DFT results

* bare molybdenum (110) substrate, band of the B-F stretch of F bonded to B (one mode per cell) at the reacting site before the step F* + BF2* → BF3 (earlier: BF3 dissociates at its bond to F), simulation cell of 1.1 nm²: r2SCAN+rVV10 (remark: such values missed their lab check in r2SCAN+rVV10) ω_harm 1210 1/cm
* bare rhodium (111) substrate, band of the antisymmetric Rh-N stretch of N bonded to two C and two Rh (mixed with the skeletal bend at N bonded to two C and two Rh; one mode per cell) at the reacting site before the step NMe2* + H* → HNMe2 (earlier: HNMe2 dissociates at a bond to H), simulation cell of 1.0 nm²: r2SCAN+rVV10 (remark: such values missed their lab check in r2SCAN+rVV10) ω_harm 446 1/cm, harmonic wavenumber ν̃ of the deuterated analogue (D instead of H) 403 1/cm
* 2H-MoS2 (P63/mmc), F on S's site next to O on S's site, 2H polytype, at the measured lattice, charge -1, atom: F with 2 Mo at 2.14 Å and 1 O at 2.55 Å, part of the defect: r2SCAN meta-GGA net Bader charge on F in the ground state -0.72 e
* amorphous multicomponent oxide with In, Ga and Zn cations in a mole ratio of 1:2:1, Ga atom (bonded to 4 O; 3.96 Å from the defect) at an O vacancy (charge +2; the missing O was bonded to 2 Ga and 1 Zn; nearest metals Ga at 1.9 Å, Zn at 2.3 Å, Ga at 2.6 Å, Zn at 3.2 Å and Zn at 3.2 Å): r2SCAN meta-GGA (remark: such values missed their lab check; a learned potential made the glass) ⁷¹Ga C_Q -19.7 MHz, EFG asymmetry parameter η 0.69
* α-quartz GeO2 (P3121), Hf on Ge's site next to a vacancy of Ge, in its lowest form at each charge: DD-r2SCAN (remark: not checked against measurements) minimum principal component of the elastic dipole tensor for q = 0 (positive = expansive) -13.1 eV, intermediate eigenvalue of the elastic dipole tensor in charge state 0 (positive for lattice expansion) -3.2 eV, elastic dipole tensor, max. principal value (q = 0, > 0 for expansion) 6.3 eV
* amorphous gallium-zinc oxide (1:2 Ga:Zn), Zn atom (bonded to 4 O and 1 H; to 4 O without the defect; 1.85 Å from the defect) at an O vacancy with one H 2.8 Å away (charge -1; as H on metal; the missing O was bonded to 3 Ga; the metals nearest to the vacant site are Ga at 1.5 Å, Ga at 1.6 Å, Ga at 2.5 Å, Zn at 3.3 Å and Zn at 3.7 Å): r2SCAN meta-GGA (remark: not checked against measurements; a learned potential made the glass; metals trap two of the electrons, and in HSE06 such forms are almost never as stable as charge +1; without the cell's charged background, about 0.2 eV higher per unit of positive charge; with the core hole its sign may differ) ΔEB(Zn 1s, initial state) with respect to the pristine-film Zn average -0.19 eV, initial-state contribution to the Zn 1s binding energy shift, referenced to the same atom with no defect present -0.45 eV
* H_i near the a-La₂O₃/a-SiO₂ interface, distance to interface 2 = 5.3 Å, in a-La₂O₃, CN(O) = 1 at q = +1, CN(La) = 3 at q = -1, EF - E_VBM(a-La₂O₃) = 0, μ referenced to H₂ molecules: HISS (remark: one site in one model; not checked against measurements) defect formation energy in charge state +1 -3.89 eV
* gaseous LaH(OEt)2⁻, doublet, anion of: diethoxohydridolanthanum: ωB97X-D3(BJ) La(center)–H(ligand) distance 2.237 Å, La(center)–O(ligand) distance 2.210 Å, angle between the La–H and La–O bonds 107 deg, O–La–O angle 108 deg
* rutile SnO₂, sulfur-for-oxygen substitution, total magnetic moment 0 μB for q = +6 and 1 μB for q = +5, metastable configuration at q = +5: HISS (remark: it has rearranged away from the named sites; one charge is never the lowest (negative U); the same atoms are lower as another defect; an unsure charge correction; such values missed their lab check) reorganisation energy λ for q = +6, starting at the q = +5 equilibrium geometry 3.19 eV
* bare ZnS(110) of the F4̄3m zinc-blende polymorph, etch step SF4(g) → F (on 1 Zn) + SF3 (on 1 S and 1 Zn) (SF4 breaking its S-F bond), cell area 1.22 nm²: transition-state theory on RPBE//r2SCAN+rVV10 (remark: not checked against measurements) log10 of the rate of passing over the activation barrier in s⁻¹ per available site, gas reactant at 1 Torr, 25 °C -22.8, log10 of the rate of passing over the activation barrier in s⁻¹ per available site, gas reactant at 1 Torr, 250 °C -12.5, log10 of the rate of passing over the activation barrier in s⁻¹ per available site, gas reactant at 1 Torr, 600 °C -6.8
* clean RuAl(110), Co atom (bonded to 4 C and Co, and to Ru and Al of the surface) of intact adsorbed dicobalt hexacarbonyl tert-butylacetylene, coverage 1.00 × 10¹⁴ cm⁻²: RPBE ΔSCF on r2SCAN+rVV10 geometries (remark: not checked against measurements; partly dissociated, with a bond stretched by over 18%; at best metastable, as a reacted form is lower; less sure for a transition metal in a compound) core-level Co 2p3/2 binding-energy shift (relative to Co bonded to 5 C and Co in gaseous CCTBA, after adding the adsorbate-free surface's work function) -3.45 eV
* Pd adatom on Ir(100): r2SCAN+rVV10 minimum adatom–Ir distance at the TS of the lowest-barrier hop 2.49 Å, adatom z coordinate at the saddle point of the easiest hop, with the clean surface's topmost atom at z = 0 2.05 Å, Bader partial charge at the lowest-barrier hop's transition state 0.06 e, abs(ms) of the adatom from Hirshfeld partitioning, saddle point of the lowest-barrier hop 0.00 Bohr magnetons
* heavily doped CdTe (F-43m) with 6.25% substitution of Te by Sb ([Sb] = 9.0×10²⁰ cm⁻³), without spin-orbit coupling, r2SCAN+rVV10 cell size and shape kept as before doping, periodically spaced neutral dopants: LAK on r2SCAN geometries (remark: not checked against measurements) dopant-induced energy shift of the lowest-lying state split from the valence-band edge -0.415 eV, spectral weight in the lowest-energy level arising from valence band edge splitting 17 %, ΔE on doping of the 2nd-lowest split VBM level 0.238 eV, spectral weight w of the second-lowest-lying state split from the VB edge 82 %
* short-circuited TiN(111)/Hf₀.₅Zr₀.₅O₂(001)/TiN(111) capacitor with a polar Pca2_1 film and Ti-terminated electrodes, 8 cation planes thick, ordered alloy, rock-salt TiN strained to fit the film, abrupt single-domain model, polarization counted from cubic fluorite, with 1/2 O added for each outermost cation at its top interface, at the top electrode: TASK on r2SCAN+rVV10 geometries (remark: the same calculation in r2SCAN+rVV10 missed its lab check; electrons in the film probably pin an interface's barrier; includes any change in the interface's bonding) ΔφBn on switching P from pointing toward the electrode to pointing away from it 0.35 eV
* Ru(0001) slab with an ordered (2×2) overlayer of O adatoms in threefold hcp positions (¼ monolayer), surface Ru atom (bonded to O and 9 Ru, and to 2 C of the adsorbate; 1.1 Å below the adsorbate-free surface's top heavy atom) beside intact adsorbed C2H2, coverage 0.99 × 10¹⁴ cm⁻²: r2SCAN ΔSCF on r2SCAN+rVV10 geometries EB(Ru 3d5/2) (EF = 0, calibrated to one experimental line) 280.30 eV, Ru 3d5/2 CLS relative to the substrate component 0.31 eV, Ru 3d5/2 initial-state shift vs. the substrate line 0.26 eV, final-state relaxation term in BE(Ru 3d5/2) − BE(substrate Ru 3d5/2) 0.05 eV
* pre-reaction complex of the gas-phase protolysis GeCl₃OH + H₂O → GeCl₂(OH)₂ + HCl, S = 0: ωB97X-D3(BJ) hydrogen–chlorine distance for the bond that the reaction forms 3.02 Å, Mayer bond order for the hydrogen–chlorine bond established in the course of the reaction 0.00